DFT results

PBE0-D3(BJ) run on gas-phase reaction RhCp(CO)(PH3) → RhCp(CO) + PH3 (remark: not checked against measurements; a ground state's spin is unsure) finished: bond dissociation enthalpy, ΔH_298 = 204.1 kJ mol⁻¹, reaction entropy ΔS_r (298 K, 1 bar) = 155 J/(mol K)
r2SCAN-D4//PBE0-D3(BJ) run on gas-phase reaction Ti(NiPr2)4 → Ti(NiPr2)3 + NiPr2 (remark: not checked against measurements) finished: bond dissociation enthalpy, ΔH_298 = 234.5 kJ mol⁻¹